Calculated properties

Compound & Symmetry & measured & Method & Result \\
\hline
Ir₇Ta & Fm3̄m & - & r2SCAN & N(EF) including spin-orbit coupling 0.75 per eV per atom; spin-orbit-corrected cohesive energy E_coh 6.86 eV atom⁻¹ \\
Cu2HgSnTe2S2 & C2 & - & r2SCAN+rVV10 & N(EF) including spin-orbit coupling 0.001 per eV per atom \\
UAsSe & P4/nmm & - & r2SCAN & N(EF) including spin-orbit coupling 0.55 per eV per atom \\
MnGe₂Te₄ & R3̄m & - & r2SCAN+rVV10 & N(EF) including spin-orbit coupling 0.30 per eV per atom \\
BiFeSbO6 & P312 & - & r2SCAN+U & N(EF) including spin-orbit coupling 0.14 per eV per atom \\
Cu2CdGeTe3Se & Cm & - & r2SCAN+rVV10 & N(EF) including spin-orbit coupling 0.006 per eV per atom \\
rocksalt BiSc & Fm3̄m & - & r2SCAN+rVV10 & N(EF) including spin-orbit coupling 0.19 per eV per atom \\
Hg4Te3Se & Pmn21 & - & r2SCAN+rVV10 & N(EF) including spin-orbit coupling 0.00 per eV per atom \\
Pt₂Se₃ & R3̄m & - & r2SCAN+rVV10 & N(EF) including spin-orbit coupling 0.25 per eV per atom \\
MgBi₂O₅ & Cmcm & - & r2SCAN & N(EF) including spin-orbit coupling 0.28 per eV per atom \\
ThGeS & I4/mmm & - & r2SCAN & N(EF) including spin-orbit coupling 0.22 per eV per atom \\
D022 Al₃Ta & I4/mmm & cohesive energy = 4.79 eV per atom (DO22, derived from heat of formation) & r2SCAN & N(EF) including spin-orbit coupling 0.13 per eV per atom; spin-orbit-corrected cohesive energy E_coh 4.94 eV atom⁻¹ \\